Relaxed structures from a DFT study of the reaction AlCl3* → AlCl2* + Cl* on Al/Ir-terminated IrAl(110) precovered with 2.9 PF3 per nm²

They can include metastable forms and reference structures, such as a clean host or a free molecule. Learned potentials proposed many of the starting structures, and made any amorphous part.

A slab (Al32F9Ir32P3), relaxed in rev-vdW-DF2 with the first 32 atoms held:
76
Lattice="10.4141 0 0 -3.4714 9.8185 0 0 0 25" pbc="T T F"
Ir 0.868 1.227 6
Al 3.471 1.227 6
Ir 6.075 1.227 6
Al 8.678 1.227 6
Al 0 3.682 6
Ir 2.603 3.682 6
Al 5.207 3.682 6
Ir 7.81 3.682 6
Ir -0.868 6.136 6
Al 1.736 6.136 6
Ir 4.339 6.136 6
Al 6.943 6.136 6
Al -1.736 8.591 6
Ir 0.868 8.591 6
Al 3.471 8.591 6
Ir 6.075 8.591 6
Al 0 0 8.126
Ir 2.603 0 8.126
Al 5.207 0 8.126
Ir 7.81 0 8.126
Ir -0.868 2.455 8.126
Al 1.736 2.455 8.126
Ir 4.339 2.455 8.126
Al 6.943 2.455 8.126
Al -1.736 4.909 8.126
Ir 0.868 4.909 8.126
Al 3.471 4.909 8.126
Ir 6.075 4.909 8.126
Ir -2.603 7.364 8.126
Al 0 7.364 8.126
Ir 2.603 7.364 8.126
Al 5.207 7.364 8.126
Al 3.472 1.228 10.248
Ir 6.079 1.225 10.196
Ir 0.823 1.262 10.232
Ir 7.855 3.647 10.232
Ir 2.6 3.684 10.196
Ir -0.915 6.169 10.232
Ir 4.292 6.166 10.232
Ir 0.916 8.56 10.232
Ir 6.121 8.558 10.232
Al 8.672 1.211 10.274
Al 0.009 3.701 10.273
Al 5.207 3.682 10.251
Al 1.722 6.125 10.274
Al 6.926 6.113 10.277
Al -1.718 8.616 10.274
Al 3.487 8.605 10.273
Ir 2.631 0.037 12.263
Ir 4.338 2.453 12.271
Ir 0.863 4.919 12.279
Ir 6.052 4.876 12.267
Ir 4.351 9.816 12.279
Al 8.665 4.895 12.419
Al 5.2 7.345 12.419
Al -0.007 7.383 12.417
Al -3.45 9.817 12.417
Al 5.211 0.045 12.487
Al 6.896 2.439 12.482
Ir -0.865 2.453 12.503
Al 1.778 2.472 12.488
Al 3.474 4.859 12.482
Ir 2.603 7.365 12.503
Ir 7.81 7.362 12.504
P 9.517 2.39 14.672
P 2.557 7.314 14.672
P 7.769 7.296 14.674
F 9.956 1.069 15.423
F -2.067 6.032 15.43
F 3.154 6.074 15.447
F 1.167 7.363 15.427
F 6.382 7.357 15.434
F 8.161 2.613 15.451
F -0.016 3.399 15.5
F -1.9 8.399 15.511
F 3.279 8.443 15.499
